Simulation summary

* amorphous InGaZnO₄ cooled from the melt at 3 K/ps, In atom (bonded to 6 O; 3.61 Å from the defect) at an O vacancy holding one H (charge +1; as H on metal; the missing O was bonded to 2 In and 1 Ga; nearest metals Ga at 1.9 Å, In at 2.0 Å, In at 2.4 Å, Ga at 3.3 Å and Zn at 3.4 Å): LAK on r2SCAN geometries (remark: such values missed their lab check, which had only other elements; a learned potential made the glass) ¹¹⁵In quadrupole coupling C_Q (eQV_zz/h) 211 MHz